Q: What does HSE06 give for monoclinic La2GeCN4F2 (C2/m) (remark: doubtful: it includes the strain energy of another functional's geometry)?
A: The ΔE_mix vs. Cmcm LaCN2F and Cmcm LaGeN2F is 33.46 meV per atom.